{"compound": "Ag in place of one Ti atom 4.6 Å below the Si/Ti-terminated C54-TiSi2(131) surface", "system": "axes a < b < c", "method": "r2SCAN+rVV10 on rescaled rev-vdW-DF2 geometries", "remark": "the same calculation in rev-vdW-DF2 missed its lab check on pure metals", "substitutional formation energy E_form (Ag supplied by solid silver, Ti removed to solid titanium) [eV]": 3.28}
{"compound": "one W atom filling a single Ti vacancy 0.4 Å beneath the Si/Ti-terminated (210) facet of TiSi", "system": "axes b < c < a", "method": "r2SCAN+rVV10 on rescaled rev-vdW-DF2 geometries", "remark": "the same calculation in rev-vdW-DF2 missed its lab check on pure metals; not fully relaxed", "substitutional formation energy E_form (W supplied by solid tungsten, Ti removed to solid titanium) [eV]": 1.26, "E_seg (vs. equivalent site 5.1 Å deep, negative when this site is preferred) [eV]": -0.19}
{"compound": "Ga in place of one Ni atom 1.6 Å below the Ni/Si-terminated NiSi(010) surface", "system": "axes b < a < c", "method": "BEEF-vdW on rescaled rev-vdW-DF2 geometries", "remark": "the same calculation in rev-vdW-DF2 missed its lab check on pure metals; metastable, as a structure with a displaced host atom lies lower", "reaction energy for substituting Ga for Ni, consuming GaH3(g) and releasing 3/2 H2(g) and ferromagnetic Ni(s) [eV]": 0.55, "E_seg (vs. equivalent site 5.0 Å deep, negative when this site is preferred) [eV]": -0.49}
{"compound": "substitutional Co impurity at a lattice site 4.1 Å beneath the (111) surface of Cu", "method": "rev-vdW-DF2", "remark": "this method missed its lab check on pure metals; its moment differs between functionals, so its structure may too", "energy change on replacing one Cu with Co (solid Cu and ferromagnetic solid Co reservoirs) [eV]": 0.60}
{"compound": "Ti_Al in NiAl(100) (Al termination, depth 5.7 Å)", "method": "rev-vdW-DF2", "remark": "this method missed its lab check on pure metals; the clean slab may be magnetic", "substitutional formation energy E_form (Ti supplied by solid titanium, Al removed to solid aluminum) [eV]": 0.50}
{"compound": "Ir filling a single Rh vacancy 0.8 Å beneath the MnP-type RhSi(011) surface with Si termination", "system": "axes b < a < c", "method": "rev-vdW-DF2", "remark": "this method missed its lab check on pure metals", "substitutional formation energy E_form (Ir supplied by solid iridium, Rh removed to solid rhodium) [eV]": 0.29, "E_seg (vs. equivalent site 3.3 Å deep, negative when this site is preferred) [eV]": 0.02}
{"compound": "S in place of one Ti atom 3.8 Å below the Si/Ti-terminated Ti5Si3(0001) surface", "method": "r2SCAN+rVV10 on rescaled rev-vdW-DF2 geometries", "remark": "the same calculation in rev-vdW-DF2 missed its lab check on pure metals; the slab may have a lower magnetic state", "E_sub (S from H2S(g) − H2(g), Ti to Ti(s)) [eV]": 2.75}
{"compound": "one palladium atom replacing aluminum in the uppermost plane of the aluminum-terminated (001) face of theta-CuAl2", "system": "Pd relaxes off the site", "method": "RPBE on rescaled rev-vdW-DF2 geometries", "remark": "the same calculation in rev-vdW-DF2 missed its lab check on pure metals", "substitutional formation energy E_form (Pd supplied by solid palladium, Al removed to solid aluminum) [eV]": -0.87, "E_seg (vs. equivalent site 4.7 Å deep, negative when this site is preferred) [eV]": -0.06}
{"compound": "H in place of one Al atom 2.4 Å below the Al(111) surface", "system": "H sits at the side of the vacancy, whose formation is included", "method": "RPBE on rescaled rev-vdW-DF2 geometries", "remark": "the same calculation in rev-vdW-DF2 missed its lab check on pure metals", "H-for-Al substitution energy vs. ½ H2(g) and bulk Al [eV]": 1.17, "E_seg (vs. equivalent site 4.7 Å deep, negative when this site is preferred) [eV]": 0.07}
{"compound": "H in place of one Sc atom 2.6 Å below the Sc-terminated ScSi(010) surface", "system": "axes c < a < b, H sits at the side of the vacancy, whose formation is included", "method": "r2SCAN+rVV10 on rescaled rev-vdW-DF2 geometries", "remark": "the same calculation in rev-vdW-DF2 missed its lab check on pure metals; run without spin, though it may be magnetic", "H-for-Sc substitution energy vs. ½ H2(g) and bulk Sc [eV]": 3.07, "E_seg (vs. equivalent site 4.8 Å deep, negative when this site is preferred) [eV]": -0.14}
{"compound": "substitutional Zn impurity at a lattice site 0.3 Å beneath the (10-11) surface of Ru", "method": "rev-vdW-DF2", "remark": "this method missed its lab check on pure metals", "substitutional formation energy E_form (Zn supplied by solid zinc, Ru removed to solid ruthenium) [eV]": -0.71, "E_seg (vs. equivalent site 4.4 Å deep, negative when this site is preferred) [eV]": -1.21}
{"compound": "Zr at an W site in a-Ta40W35Si25", "system": "mean over sites", "method": "PBEsol on r2SCAN geometries", "remark": "not checked against measurements; a learned potential made the glass; only 2 sites gave a value", "ΔE_sub, reference: bulk Zr, bulk W [eV]": -0.13}
{"compound": "one Sn_N substitutional defect at 4.3 Å depth under the TiN(100) surface", "method": "RPBE on rescaled rev-vdW-DF2 geometries", "remark": "the same calculation in rev-vdW-DF2 missed its lab check on pure metals", "substitution energy (Sn taken from solid α-Sn, N returned to gaseous NH3 minus 3/2 H2) [eV]": 10.14}
{"compound": "substitutional Ir atom in the top layer of Pt(111)", "method": "r2SCAN+rVV10 on rescaled rev-vdW-DF2 geometries", "remark": "the same calculation in rev-vdW-DF2 missed its lab check on pure metals", "substitutional formation energy E_form (Ir supplied by solid iridium, Pt removed to solid platinum) [eV]": 0.67, "E_seg (vs. equivalent site 4.6 Å deep, negative when this site is preferred) [eV]": 0.44}
{"compound": "ε-TaN(10-11), N-terminated, with one N at 0.8 Å depth replaced by Zr", "system": "Zr relaxes off the site", "method": "RPBE on rescaled rev-vdW-DF2 geometries", "remark": "the same calculation in rev-vdW-DF2 missed its lab check on pure metals", "substitutional formation energy of Zr on the N site relative to bulk Zr and NH3(g) − 3/2 H2 [eV]": 1.48}
{"compound": "single Sn-for-Mo substitution 4.6 Å deep in the Si-terminated (10-11) slab of hexagonal MoSi2", "method": "RPBE on rescaled rev-vdW-DF2 geometries", "remark": "the same calculation in rev-vdW-DF2 missed its lab check on pure metals", "substitutional energy of Sn at the Mo site (reference states: crystalline α-Sn and Mo) [eV]": 5.25}